Simulation summary

## an O vacancy in amorphous In-Ga-Zn oxide (In:Ga:Zn = 5:1:6), 162-atom sample no. 3
r²SCAN + transition-state theory results
remark: a learned potential made the glass; not checked against measurements; corrected for the glass's own relaxation
activation energy of the defect's diffusivity (charge +2, 100 to 400 °C): 1.50 eV
log10 of the diffusivity's Arrhenius prefactor in cm²/s (charge +2, 100 to 400 °C): -2.7

## interstitial H in amorphous Ga-Zn oxide (Ga:Zn = 5:1), 174-atom sample no. 7
HSE06 + transition-state theory with r²SCAN prefactors results
remark: a learned potential made the glass; the activation energy is too high, to judge by measurements
activation energy of the defect's diffusivity (charge +1, 100 to 400 °C): 1.14 eV
log10 of the diffusivity's Arrhenius prefactor in cm²/s (charge +1, 100 to 400 °C): -1.4

## an O vacancy in amorphous Ga2O3, 180-atom sample no. 5
DD-PBE0 + transition-state theory with r²SCAN prefactors results
remark: a learned potential made the glass; not checked against measurements
activation energy of the defect's diffusivity (charge +2, 100 to 400 °C): 2.17 eV
log10 of the diffusivity's Arrhenius prefactor in cm²/s (charge +2, 100 to 400 °C): -0.3

## a-InGaZnO₄:H_i, averaged over samples
HSE06 (relaxed in HSE06) + transition-state theory with r²SCAN prefactors results
remark: a learned potential made the glass; the activation energy is too high, to judge by measurements
activation energy of the defect's diffusivity (charge +1, 100 to 400 °C): 1.31 eV

## oxygen vacancy in 1:1:4 amorphous In-Ga-Zn oxide (In:Ga:Zn cation ratio), realization no. 4 of the 156-atom cell
HISS + transition-state theory with r²SCAN prefactors results
remark: a learned potential made the glass; not checked against measurements
activation energy of the defect's diffusivity (charge +2, 100 to 400 °C): 1.82 eV
log10 of the diffusivity's Arrhenius prefactor in cm²/s (charge +2, 100 to 400 °C): -0.4

## H interstitial in amorphous In-Zn-O (In:Zn = 2:1), averaged over samples
HISS + transition-state theory with r²SCAN prefactors results
remark: a learned potential made the glass; the activation energy is too high, to judge by measurements
activation energy of the defect's diffusivity (charge +1, 100 to 400 °C): 1.39 eV

## oxygen vacancy (V_O) in amorphous gallium zinc oxide with Ga:Zn = 1:2, realization no. 5 of the 156-atom cell
HSE06 + transition-state theory with r²SCAN prefactors results
remark: a learned potential made the glass; not checked against measurements
activation energy of the defect's diffusivity (charge +2, 100 to 400 °C): 1.62 eV
log10 of the diffusivity's Arrhenius prefactor in cm²/s (charge +2, 100 to 400 °C): 0.4

## H interstitial in amorphous In-Ga-O (In:Ga = 1:5), realization no. 4 of the 180-atom cell
HSE06 (relaxed in HSE06) + transition-state theory with r²SCAN prefactors results
remark: a learned potential made the glass; the activation energy is too high, to judge by measurements
activation energy of the defect's diffusivity (charge +1, 100 to 400 °C): 1.31 eV
log10 of the diffusivity's Arrhenius prefactor in cm²/s (charge +1, 100 to 400 °C): -1.1

## a-In-Ga-Zn-O (In:Ga:Zn = 4:2:3) containing an H_i defect, realization no. 6 of the 168-atom cell
r²SCAN + transition-state theory results
remark: a learned potential made the glass; the activation energy is too high, to judge by measurements
activation energy of the defect's diffusivity (charge +1, 100 to 400 °C): 1.23 eV
log10 of the diffusivity's Arrhenius prefactor in cm²/s (charge +1, 100 to 400 °C): -1.0

## H interstitial in amorphous Ga-Zn-O (Ga:Zn = 1:1), realization no. 4 of the 162-atom cell
DD-PBE0 + transition-state theory with r²SCAN prefactors results
remark: a learned potential made the glass; the activation energy is too high, to judge by measurements
activation energy of the defect's diffusivity (charge +1, 100 to 400 °C): 1.29 eV
log10 of the diffusivity's Arrhenius prefactor in cm²/s (charge +1, 100 to 400 °C): -1.2

## H interstitial in amorphous In-Ga-O (In:Ga = 2:1), realization no. 2 of the 180-atom cell
HSE06 + transition-state theory with r²SCAN prefactors results
remark: a learned potential made the glass; the activation energy is too high, to judge by measurements
activation energy of the defect's diffusivity (charge +1, 100 to 400 °C): 1.12 eV
log10 of the diffusivity's Arrhenius prefactor in cm²/s (charge +1, 100 to 400 °C): -1.6

## H interstitial in amorphous Ga-Zn-O (Ga:Zn = 2:1), realization no. 5 of the 168-atom cell
r²SCAN + transition-state theory results
remark: a learned potential made the glass; the activation energy is too high, to judge by measurements
activation energy of the defect's diffusivity (charge +1, 100 to 400 °C): 1.14 eV
log10 of the diffusivity's Arrhenius prefactor in cm²/s (charge +1, 100 to 400 °C): -2.1

## interstitial H in amorphous In-Ga-Zn oxide (In:Ga:Zn = 2:1:1), 171-atom sample no. 8
DD-PBE0 + transition-state theory with r²SCAN prefactors results
remark: a learned potential made the glass; the activation energy is too high, to judge by measurements
activation energy of the defect's diffusivity (charge +1, 100 to 400 °C): 1.60 eV
log10 of the diffusivity's Arrhenius prefactor in cm²/s (charge +1, 100 to 400 °C): -1.6

## H interstitial in amorphous In-Ga-O (In:Ga = 1:1), realization no. 3 of the 180-atom cell
DD-PBE0 + transition-state theory with r²SCAN prefactors results
remark: a learned potential made the glass; the activation energy is too high, to judge by measurements
activation energy of the defect's diffusivity (charge +1, 100 to 400 °C): 1.44 eV
log10 of the diffusivity's Arrhenius prefactor in cm²/s (charge +1, 100 to 400 °C): -0.6

## a-In-Ga-Zn-O (In:Ga:Zn = 3:2:1) containing an H_i defect, realization no. 5 of the 174-atom cell
HSE06 (relaxed in HSE06) + transition-state theory with r²SCAN prefactors results
remark: a learned potential made the glass; the activation energy is too high, to judge by measurements
activation energy of the defect's diffusivity (charge +1, 100 to 400 °C): 0.93 eV
log10 of the diffusivity's Arrhenius prefactor in cm²/s (charge +1, 100 to 400 °C): -2.2

## an O vacancy in amorphous In-Ga-Zn oxide (In:Ga:Zn = 2:1:3), mean over samples
HSE06 + transition-state theory with r²SCAN prefactors results
remark: a learned potential made the glass; not checked against measurements
activation energy of the defect's diffusivity (charge +2, 100 to 400 °C): 1.39 eV

## H interstitial in amorphous In-Zn-O (In:Zn = 5:1), realization no. 5 of the 174-atom cell
HSE06 (relaxed in HSE06) + transition-state theory with r²SCAN prefactors results
remark: a learned potential made the glass; the activation energy is too high, to judge by measurements
activation energy of the defect's diffusivity (charge +1, 100 to 400 °C): 1.33 eV
log10 of the diffusivity's Arrhenius prefactor in cm²/s (charge +1, 100 to 400 °C): -0.4

## oxygen vacancy in 3:1:1 amorphous In-Ga-Zn oxide (In:Ga:Zn cation ratio), realization no. 7 of the 168-atom cell
DD-PBE0 + transition-state theory with r²SCAN prefactors results
remark: a learned potential made the glass; not checked against measurements; the highest saddle's energy is only estimated; corrected for the glass's own relaxation
activation energy of the defect's diffusivity (charge +2, 100 to 400 °C): 0.82 eV
log10 of the diffusivity's Arrhenius prefactor in cm²/s (charge +2, 100 to 400 °C): -2.0

## a-In-Ga-Zn-O (In:Ga:Zn = 5:1:3) containing an H_i defect, realization no. 6 of the 168-atom cell
r²SCAN + transition-state theory results
remark: a learned potential made the glass; the activation energy is too high, to judge by measurements
activation energy of the defect's diffusivity (charge +1, 100 to 400 °C): 1.27 eV
log10 of the diffusivity's Arrhenius prefactor in cm²/s (charge +1, 100 to 400 °C): -1.2

## interstitial H in amorphous In-Zn oxide (In:Zn = 1:2), 156-atom sample no. 2
HSE06 + transition-state theory with r²SCAN prefactors results
remark: a learned potential made the glass; the activation energy is too high, to judge by measurements; corrected for the glass's own relaxation
activation energy of the defect's diffusivity (charge +1, 100 to 400 °C): 1.33 eV
log10 of the diffusivity's Arrhenius prefactor in cm²/s (charge +1, 100 to 400 °C): -1.4

## H interstitial in amorphous Ga-Zn-O (Ga:Zn = 1:5), realization no. 7 of the 150-atom cell
HISS + transition-state theory with r²SCAN prefactors results
remark: a learned potential made the glass; the activation energy is too high, to judge by measurements
activation energy of the defect's diffusivity (charge +1, 100 to 400 °C): 1.51 eV
log10 of the diffusivity's Arrhenius prefactor in cm²/s (charge +1, 100 to 400 °C): -1.0

## a-In-Ga-Zn-O (In:Ga:Zn = 1:4:1) containing an H_i defect, realization no. 1 of the 174-atom cell
HISS + transition-state theory with r²SCAN prefactors results
remark: a learned potential made the glass; the activation energy is too high, to judge by measurements
activation energy of the defect's diffusivity (charge +1, 100 to 400 °C): 1.40 eV
log10 of the diffusivity's Arrhenius prefactor in cm²/s (charge +1, 100 to 400 °C): -0.8

## a-In-Ga-Zn-O (In:Ga:Zn = 1:2:1) containing an H_i defect, realization no. 4 of the 171-atom cell
HISS + transition-state theory with r²SCAN prefactors results
remark: a learned potential made the glass; the activation energy is too high, to judge by measurements
activation energy of the defect's diffusivity (charge +1, 100 to 400 °C): 1.27 eV
log10 of the diffusivity's Arrhenius prefactor in cm²/s (charge +1, 100 to 400 °C): -1.7

## interstitial H in amorphous In-Ga-Zn oxide (In:Ga:Zn = 2:2:1), 168-atom sample no. 3
HSE06 (relaxed in HSE06) + transition-state theory with r²SCAN prefactors results
remark: a learned potential made the glass; the activation energy is too high, to judge by measurements
activation energy of the defect's diffusivity (charge +1, 100 to 400 °C): 1.23 eV
log10 of the diffusivity's Arrhenius prefactor in cm²/s (charge +1, 100 to 400 °C): -1.8